Cd₂ZnTe₃ (Cc), (010) slab, 20.2 Å thick film by HSE => electron affinity 3.77 eV
Sb₃AsSe₆ (P2₁/m), sheet, number of layers: 1 by HISS => electron affinity 4.19 eV
CsLaSTe (R3m), (11-20) slab, 11.2 Å thick film by r2SCAN+SOC => electron affinity 2.10 eV
Y2Se3 (R-3c), (10-11) surface, 8.8 Å film by GGA-PBEsol => electron affinity 4.51 eV
CsCu₂Cl₂I (P2₁/m), (100) slab, 21.2 Å thick film by GAM => electron affinity 2.35 eV
Sr₂MnTeO₆ (I4/m), (100) slab, 11.2 Å thick film by optPBE-vdW (remark: not the ground state) => electron affinity 4.70 eV
Ga2SSe2 (Cm), (010) surface, 7.5 Å film by HSE => electron affinity 3.51 eV
LaH2Cl (R-3m), sheet, 1 layer by LDA => electron affinity 4.22 eV
Mg₂Zn₃SSe₄ (Imm2), (100) slab, 8.0 Å thick film by r²SCAN => electron affinity 3.37 eV
Hg₃STe₂ (Imm2), (100) slab, 4.5 Å thick film by r²SCAN => electron affinity 3.82 eV
PbSnS₂ (P2₁/c), sheet, thickness of 2 layers by HISS => electron affinity 2.81 eV
SrZrPI (R3m), (11-20) surface, 8.1 Å film by r²SCAN => electron affinity 2.16 eV
M-yttrium tantalate, (110) slab, 9.5 Å thick film by LDA => electron affinity 1.78 eV
PbF₃ (Fm-3m), (001) slab, 9.0 Å thick film by r2SCAN+rVV10+SOC => electron affinity 5.44 eV
Sr4SbBr5 (C2/m), (010) surface, 4.6 Å film by HISS => electron affinity 2.35 eV
cesium tetrafluoroantimonate(III) (C2), (100) slab, 7.5 Å thick film by HSE03 => electron affinity 1.96 eV
Sn₅S₈Se₂ (C2/m), sheet, number of layers: 1 by HSE12+SOC => electron affinity 4.90 eV
In₂Ga₂AsSb₃ (P3m1), (11-20) slab, 8.8 Å thick film by GGA-PBEsol => electron affinity 3.89 eV
RhAsTe (P2₁3), (001) slab, 12.3 Å thick film by HSE => electron affinity 4.55 eV
silver indium selenide (R3m), (11-20) slab, 4.3 Å thick film by r2SCAN+D3(BJ) => electron affinity 3.89 eV
Ba2AgAuAs2 (P-6m2), (11-20) surface, 4.5 Å film by v2-sregTM => electron affinity 2.60 eV
Ca₃SnSe₄ (P4/mmm), (110) slab, 11.8 Å thick film by GGA-PBEsol => electron affinity 2.75 eV
cesium hydrosulfide (I4/m), (101) slab, 12.0 Å thick film by GGA-PBEsol => electron affinity 1.09 eV
RbLi₂AcBi₂ (P-3m1), (11-20) slab, 9.8 Å thick film by HSE => electron affinity 2.51 eV